Computed values

* Rb2ScInBr6 (space group R-3, rhombohedral): r2SCAN+rVV10 energy above hull 36 meV/atom, cohesive energy 3.47 eV/atom, density 3.82 g/cm³
* Y10IrSb5 (space group Pmc21, orthorhombic): r2SCAN+rVV10 nearest neighbours (Y–Ir) 2.76 Å, nearest neighbours (Y–Sb) 3.00 Å
* ZnHSe (space group C2/m, monoclinic): r2SCAN+rVV10 mean Bader charge (Zn) 0.81 e, mean Bader charge (H) -0.01 e, mean Bader charge (Se) -0.80 e
* LiTlThSe3 (space group Cmcm, orthorhombic): HSE06 theoretical least direct gap 2.80 eV, theoretical band gap with spin-orbit coupling 2.54 eV, theoretical least direct gap with spin-orbit coupling 2.74 eV
* BaAg2Al6 (space group P4/mmm): r²SCAN interband ε2 (3 eV) 12, interband ε2 (5 eV) 2.3
* CoNi2Cu (space group Pmmm, orthorhombic): r²SCAN reflectance (450 nm) 65 %, reflectance (550 nm) 67 %, reflectance (633 nm) 71 %, reflectance (650 nm) 71 %
* CaLa (space group Pmmn, orthorhombic): r²SCAN resistivity times mean free path along worst axis 65.0 ×10⁻¹⁶ Ω m²
* NbZnAl (space group Amm2, orthorhombic): r²SCAN electrons outside the atoms per formula unit 0.07